Calculated properties

Calculations on the (10-14) MgAl<sub>10</sub>O<sub>16</sub> surface (space group No. 160) with r2SCAN (remark: may be polar) yield a surface energy of 1.87 J/m^2.

With r2SCAN, we obtain for the (12-1) Sc<sub>2</sub>Zr<sub>5</sub>O<sub>13</sub> surface (space group No. 1) a surface energy of 1.07 J/m^2.